DFT results

Calculations on Al2STe2 (space group Imm2) with WC yield a directionally averaged hole effective mass (harmonic mean) of 0.489 mₑ. Calculations on Zn4SiGeO8 (space group C2/m) with DFT-PBEsol (remark: doubtful) yield a directionally averaged hole effective mass (harmonic mean) of 2.518 mₑ. Calculations on CdI2-type SiS2 (space group P-3m1) (at 4 GPa) with r2SCAN+D3(BJ) yield a directionally averaged hole effective mass (harmonic mean) of 0.533 mₑ. With DFT-PBEsol, we obtain for ScHgCsF₆ (space group No. 149) (remark: doubtful: two programs disagree under PBEsol) a directionally averaged hole effective mass (harmonic mean) of 6.072 mₑ. Calculations on Ge₂H₆O₂S (space group No. 63) with optB88-vdW yield a directionally averaged hole effective mass (harmonic mean) of 1.436 mₑ. With r2SCAN+rVV10, we obtain for C₃H₃BrN₂S₃ (space group No. 11) (biaxially strained by -1.5% in the (001) plane) a directionally averaged hole effective mass (harmonic mean) of 2.309 mₑ. With DFT (LDA), we obtain for TiNBr (space group No. 166) (biaxially strained by +1.5% in the (0001) plane) a directionally averaged hole effective mass (harmonic mean) of 0.902 mₑ, a strain energy per atom of 5.291 meV per atom and a half-trace of the in-plane stress tensor (compression negative) of 3.521 GPa. Calculations on Cd₄Mg₂Se₅S (space group No. 1) with DFT (r2SCAN) yield a directionally averaged hole effective mass (harmonic mean) of 0.375 mₑ. With rev-vdW-DF2, we obtain for AlAsSiS (space group No. 156) a directionally averaged hole effective mass (harmonic mean) of 0.422 mₑ, a Hill shear modulus of 20.58 GPa, a Young's modulus (Voigt–Reuss–Hill average) of 51.36 GPa, a C11 of 122.6 GPa and a C12 of 27.67 GPa. With DFT-PBEsol, we obtain for Al₅Ga₂P₄As₃ (space group No. 160) a directionally averaged hole effective mass (harmonic mean) of 0.230 mₑ. Calculations on Sn₂Ba₇Li₂P₁₂O₄₀ (space group No. 2) with DFT-PBEsol (remark: doubtful) yield a directionally averaged hole effective mass (harmonic mean) of 5.067 mₑ. With hybrid DFT (HSE06), we obtain for SiO₂ (space group No. 9) (biaxially strained by -0.75% in the (001) plane) (remark: doubtful) a directionally averaged hole effective mass (harmonic mean) of 2.361 mₑ. Calculations on SnCdPbS₃ (space group No. 156) with DFT (r2SCAN) yield a directionally averaged hole effective mass (harmonic mean) of 0.460 mₑ. Calculations on BiScCa₂O₆ (space group No. 225) with AK13 (remark: doubtful) yield a directionally averaged hole effective mass (harmonic mean) of 1.419 mₑ. Calculations on ordered Rb₁.₅K₀.₅CuAs (space group No. 6) (using the Rb₃KCu₂P₂ cell parameters) with AM05 (remark: doubtful) yield a directionally averaged hole effective mass (harmonic mean) of 1.810 mₑ. With TASK, we obtain for InCs₂H₅ (space group No. 123) (under uniaxial strain of +2% in the [110] direction, other dimensions fixed) a directionally averaged hole effective mass (harmonic mean) of 1.122 mₑ. With DFT (LDA), we obtain for SrO₂ (space group No. 139) (at 9 GPa) a directionally averaged hole effective mass (harmonic mean) of 2.206 mₑ. With DFT (r2SCAN), we obtain for Mg2TlSbN4 (space group Pmn21) a directionally averaged hole effective mass (harmonic mean) of 0.433 mₑ. With r2SCAN+D3(BJ), we obtain for C₂₂H₁₄N₂O₂S (space group No. 15) (biaxially strained by +1.6% in the (100) plane, cell otherwise fixed) (remark: doubtful) a directionally averaged hole effective mass (harmonic mean) of 7.314 mₑ. Calculations on ε-TeI₄ (+0.75% [001] uniaxial strain) with rev-vdW-DF2 yield a directionally averaged hole effective mass (harmonic mean) of 1.503 mₑ, a strain energy per atom of 0.101 meV per atom and a stress along the uniaxial loading direction (positive for tension) of 0.126 GPa. With rev-vdW-DF2, we obtain for TlSeS (space group No. 14) (at 1.5 GPa) a directionally averaged hole effective mass (harmonic mean) of 0.624 mₑ. Calculations on NbLuO₄ (space group No. 141) with DFT (r2SCAN) yield a directionally averaged hole effective mass (harmonic mean) of 1.485 mₑ and a median optical transition energy of 8.745 eV. Calculations on ordered CsMg₀.₅Zn₀.₅P (space group No. 115) with HLE17 (remark: doubtful) yield a directionally averaged hole effective mass (harmonic mean) of 0.572 mₑ. With DFT-PBEsol, we obtain for La₂Te₃ (space group No. 70) a directionally averaged hole effective mass (harmonic mean) of 0.559 mₑ. Calculations on BiScNa₂Se₂S₂ (space group No. 10) (biaxially strained by +1% in the (001) plane) with LAK yield a directionally averaged hole effective mass (harmonic mean) of 0.456 mₑ and a median optical transition energy of 4.850 eV. Calculations on MgHg2ZnTe4 (space group Pmm2) with DFT (r2SCAN) yield a directionally averaged hole effective mass (harmonic mean) of 0.158 mₑ. Calculations on TiZr₂SrBa₂O₉ (space group No. 164) with mTASK (remark: doubtful) yield a directionally averaged hole effective mass (harmonic mean) of 1.274 mₑ. With DFT-PBEsol, we obtain for TiAlLaO₅ (space group No. 15) (biaxially strained by -3% in the (001) plane) a directionally averaged hole effective mass (harmonic mean) of 2.709 mₑ, a strain energy per atom of 19.40 meV per atom and a half-trace of the in-plane stress tensor (compression negative) of -8.368 GPa. With DFT-PBEsol, we obtain for Zn₃BeSe₂Te₂ (space group No. 25) a directionally averaged hole effective mass (harmonic mean) of 0.238 mₑ and a median optical transition energy of 4.890 eV. Calculations on GaAlN2 (space group Cm) (+0.75% biaxial strain in the (100) plane) with GLLB-SC yield a directionally averaged hole effective mass (harmonic mean) of 0.604 mₑ. With DFT-PBEsol, we obtain for ordered Mg₀.₈Cd₀.₂S₀.₆Se₀.₄ (space group No. 160) a directionally averaged hole effective mass (harmonic mean) of 0.505 mₑ. Calculations on anticotunnite Li₂O (+1.5% [001] uniaxial strain) with mBJ (remark: doubtful) yield a directionally averaged hole effective mass (harmonic mean) of 1.918 mₑ.